DFT results

InGa5P3As3 [Pm], Ge substituting for P (site 2 of 3), 1 in 6 by MS2 (remark: doubtful: it includes the strain energy of another functional's geometry) → substitutional energy 1.53 eV
FeB-type YNi [#62] by PBE → electronic DOS in a window of about ±0.2 eV centered on the Fermi energy 0.749 states/eV per atom
Co3Zn2 [P3m1] by LDA (VWN) → electronic DOS in a window of about ±0.4 eV centered on the Fermi energy 0.907 states/eV per atom, spin polarization near the Fermi level -35.77 %, maximum local spin moment 1.513 μB
ordered Ga₀.₂Al₀.₈As [#8] by PBEsol → heat of formation -0.41 eV atom⁻¹